Computed values

| Compound | Symmetry | Case | Method | Remark | top zone-centre optical mode [cm^-1] |
|---|---|---|---|---|---|
| CrMo3 | Immm, No. 71 | - | HSE | without LO-TO splitting | 313 |
| Nb2MoTaTi2C6 | C2, No. 5 | -0.5% biaxial strain in the (001) plane | GGA-PBEsol | without LO-TO splitting | 721 |
| AgPdLu2 | P4/mmm, No. 123 | - | GGA-PBEsol | without LO-TO splitting | 128 |
| AlPS3Se | P1 | -0.8% biaxial strain in the (001) plane | GGA-PBEsol | without LO-TO splitting | 533 |